DFT results

1T-TiSe2 (P-3m1), sheet, 3 layers by LDA → density of states within about 0.2 eV of the Fermi level 0.300 states/eV per atom
CaMgS2 (R-3m) by PBE → volume 20.5 Å³/atom
Fe3Co (Cmmm), (010) surface, 8.1 Å film by LDA → work function 5.15 eV
SnSi5C6 (P3m1) by PBE → lattice constant a 3.178 Å, lattice constant c 15.67 Å
ZrSnS4 (P2/m), 2D form, 2L by optB86b-vdW → ionization potential 6.67 eV
3C-germanium carbide, phosphorus on the carbon site (P_C), P doping level: 6.25% by r2SCAN (remark: doubtful) → net spin moment of the cell 0.110 μB, largest spin moment on one atom 0.004 μB
Ga2Al2P3As (Pm), neutral As interstitial, 32-atom cell by PBEsol → theoretical gap between filled and empty levels 0.000 eV
Ga3AlP3As (P3m1), neutral gallium monovacancy (V_Ga) (next to 3 As and 1 P), 32-atom host supercell by r2SCAN (remark: doubtful: the moment doesn't fit the electron count, so bands are partly filled on this k-mesh) → net spin moment of the cell 1.149 μB, largest spin moment on one atom 0.309 μB
SnGe7 (P-43m) by LDA → density of states within about 0.4 eV of the Fermi level 0.044 states/eV per atom, shear modulus (Hill average) 47.67 GPa, Young's modulus (Hill average) 115.5 GPa, energy of mixing from Sn and Ge in the Fd-3m structure 34.08 meV/atom, Poisson's ratio (Hill average) 0.212, Vickers hardness (empirical estimate) 7.199 GPa
hcp cesium, (0001) face, d_slab = 8.8 Å by r2SCAN+D3(BJ) → work function 2.04 eV [measured: Cs (Im-3m): work function = 2.1 eV (approximate)]
Hf3S4Se2 (C2/m) by optB88-vdW → volume 23.4 Å³/atom
cubic perovskite CsCdF3 (Pm-3m), In substituting for Cd, 1 in 8 by PBEsol → lattice constant a 4.476 Å, change in volume per atom 0.877 %